{"compound": "MgZn2Sb3", "space_group": "P21/c", "system": "temperature: 600, bands: hse06, carriers: holes, doping: 19", "method": "AMSET without the carriers' screening of phonons (r2SCAN's bands fitted to HSE06's, with spin-orbit coupling)", "hole mobility at 600 K (AMSET) [cm2/V·s]": 79, "AMSET hole mobility along the second-best axis at 600 K [cm2/V·s]": 70, "Fröhlich scattering fraction for holes in the impurity-free crystal at 600 K [%]": 93, "inverse hole lifetime due to polar phonons in the impurity-free crystal at 600 K [per ps]": 39.7, "hole drift mobility μ computed using AMSET at a carrier density of 10¹⁹ cm⁻³ and 600 K [cm2/V·s]": 62, "p-type conductivity at p = 10¹⁹ cm⁻³ and 600 K (AMSET) [S/cm]": 100}
{"compound": "AgAlGeTe4", "space_group": "I-4", "system": "temperature: 600, bands: hse06, carriers: holes, doping: 19", "method": "AMSET without the carriers' screening of phonons (r2SCAN's bands fitted to HSE06's, with spin-orbit coupling)", "hole mobility at 600 K (AMSET) [cm2/V·s]": 89, "AMSET hole mobility along the second-best axis at 600 K [cm2/V·s]": 99, "Fröhlich scattering fraction for holes in the impurity-free crystal at 600 K [%]": 90, "inverse hole lifetime due to polar phonons in the impurity-free crystal at 600 K [per ps]": 43.2, "hole drift mobility μ computed using AMSET at a carrier density of 10¹⁹ cm⁻³ and 600 K [cm2/V·s]": 59, "p-type conductivity at p = 10¹⁹ cm⁻³ and 600 K (AMSET) [S/cm]": 94}
{"compound": "CaPb4Se5", "space_group": "P4/nmm", "method": "AMSET without the carriers' screening of phonons (r2SCAN's bands fitted to HSE06's, with spin-orbit coupling)", "hole mobility at 600 K (AMSET) [cm2/V·s]": 66, "peak thermoelectric power factor (PF) for holes calculated with AMSET at 600 K [μW/(cm K²)]": 9.4, "Seebeck coefficient calculated with AMSET at 600 K and a hole concentration of 10¹⁹ cm⁻³ [μV K⁻¹]": 270, "peak p-type ZT at 600 K with an assumed lattice thermal conductivity": 0.44, "AMSET hole mobility along the second-best axis at 600 K [cm2/V·s]": 99, "inverse hole lifetime due to polar phonons in the impurity-free crystal at 600 K [per ps]": 124.0}
{"compound": "Hg3ZnS4", "space_group": "Pmn21", "method": "AMSET without the carriers' screening of phonons (r2SCAN's bands fitted to HSE06's, with spin-orbit coupling)", "hole mobility at 600 K (AMSET) [cm2/V·s]": 6, "peak thermoelectric power factor (PF) for holes calculated with AMSET at 600 K [μW/(cm K²)]": 10.4, "Seebeck coefficient calculated with AMSET at 600 K and a hole concentration of 10¹⁹ cm⁻³ [μV K⁻¹]": 459, "peak p-type ZT at 600 K with an assumed lattice thermal conductivity": 0.42, "AMSET hole mobility along the second-best axis at 600 K [cm2/V·s]": 6, "inverse hole lifetime due to polar phonons in the impurity-free crystal at 600 K [per ps]": 260.3}
{"compound": "Ag2Al2Te3S", "space_group": "C2", "method": "AMSET without the carriers' screening of phonons (r2SCAN's bands fitted to HSE06's, with spin-orbit coupling)", "hole mobility at 600 K (AMSET) [cm2/V·s]": 18, "peak thermoelectric power factor (PF) for holes calculated with AMSET at 600 K [μW/(cm K²)]": 5.9, "Seebeck coefficient calculated with AMSET at 600 K and a hole concentration of 10¹⁹ cm⁻³ [μV K⁻¹]": 360, "peak p-type ZT at 600 K with an assumed lattice thermal conductivity": 0.28, "AMSET hole mobility along the second-best axis at 600 K [cm2/V·s]": 14, "inverse hole lifetime due to polar phonons in the impurity-free crystal at 600 K [per ps]": 112.3}
{"compound": "Cu2ZnSiTe3S", "space_group": "Cm", "method": "AMSET without the carriers' screening of phonons (r2SCAN's bands fitted to HSE06's, with spin-orbit coupling)", "hole mobility at 600 K (AMSET) [cm2/V·s]": 73, "peak thermoelectric power factor (PF) for holes calculated with AMSET at 600 K [μW/(cm K²)]": 22.7, "Seebeck coefficient calculated with AMSET at 600 K and a hole concentration of 10¹⁹ cm⁻³ [μV K⁻¹]": 329, "peak p-type ZT at 600 K with an assumed lattice thermal conductivity": 0.60, "AMSET hole mobility along the second-best axis at 600 K [cm2/V·s]": 43, "inverse hole lifetime due to polar phonons in the impurity-free crystal at 600 K [per ps]": 47.3}
{"compound": "Ba3CaCe3ThAs8", "space_group": "R-3m", "system": "temperature: 600, bands: hse06, carriers: holes, doping: 19", "method": "AMSET without the carriers' screening of phonons (r2SCAN's bands fitted to HSE06's, with spin-orbit coupling)", "hole mobility at 600 K (AMSET) [cm2/V·s]": 8, "AMSET hole mobility along the second-best axis at 600 K [cm2/V·s]": 8, "Fröhlich scattering fraction for holes in the impurity-free crystal at 600 K [%]": 96, "inverse hole lifetime due to polar phonons in the impurity-free crystal at 600 K [per ps]": 175.2, "hole drift mobility μ computed using AMSET at a carrier density of 10¹⁹ cm⁻³ and 600 K [cm2/V·s]": 7, "p-type conductivity at p = 10¹⁹ cm⁻³ and 600 K (AMSET) [S/cm]": 12}
{"compound": "CdZnSb2", "space_group": "Pca21", "method": "AMSET without the carriers' screening of phonons (r2SCAN's bands fitted to HSE06's, with spin-orbit coupling)", "hole mobility at 600 K (AMSET) [cm2/V·s]": 150, "peak thermoelectric power factor (PF) for holes calculated with AMSET at 600 K [μW/(cm K²)]": 32.7, "Seebeck coefficient calculated with AMSET at 600 K and a hole concentration of 10¹⁹ cm⁻³ [μV K⁻¹]": 306, "peak p-type ZT at 600 K with an assumed lattice thermal conductivity": 1.04, "AMSET hole mobility along the second-best axis at 600 K [cm2/V·s]": 118, "inverse hole lifetime due to polar phonons in the impurity-free crystal at 600 K [per ps]": 35.8}